| crystal | symmetry | functional | computed bandgap energy [eV] |
|---|---|---|---|
| K₂Hg₂Sb₂Te₅Se | No. 31 | G0W0 with spin-orbit coupling | 1.6 |